With one-shot HSE06 on r²SCAN+rVV10 orbitals and geometries, we obtain for a vacuum-separated Hf0.5Zr0.5O2 (100) slab containing 7 cation planes and constructed from the antipolar orthorhombic structure (space group Pbca) (indexed on a 10.0 × 5.2 × 5.1 Å cell, Hf and Zr in alternate planes, bare) (remark: not checked against measurements; the k-mesh can miss a band edge) an electron affinity (from the bulk band edge, face with the higher vacuum level) of 2.96 eV and an electron affinity (from the bulk band edge, face with the lower vacuum level) of 2.83 eV.

With one-shot HSE06 on r²SCAN+rVV10 orbitals and geometries, we obtain for an isolated slab with 5 metal-atom layers built from bulk P21/c HfO2 in the (-111) orientation (with 1 × (O replaced by 2 F) on each face per 44 Å² cell) (remark: not checked against measurements; the k-mesh can miss a band edge) an electron affinity (from the bulk band edge, mean of both faces) of 2.38 eV.

Calculations on a polar o-phase (Pca21) ZrO2 (101) film with 8 layers of metal ions and vacuum on both sides (polar axis c, at +3% biaxial strain, bare) with one-shot HSE06 on r²SCAN+rVV10 orbitals and geometries (remark: not checked against measurements; it may have no barrier to the lower form; only metastable; the k-mesh can miss a band edge) yield an electron affinity (from the bulk band edge, polarization's positive face) of 1.10 eV and an electron affinity (from the bulk band edge, polarization's negative face) of 1.99 eV.